crystal, symmetry, system, theory, remark, Sr 3d core-level shift with respect to Sr_Hf in the -2 charge state [eV]
monoclinic HfO2, P21/c, "C on O's site next to Sr on Hf's site, charge -2, on the O site with 3 Hf at 2.04 to 2.14 Å, atom: Sr with 6 O at 2.28 to 2.65 Å and 1 C at 2.63 Å, part of the defect", HSE06 ΔSCF on r2SCAN geometries, "such values missed their lab check, which had only other elements", 0.84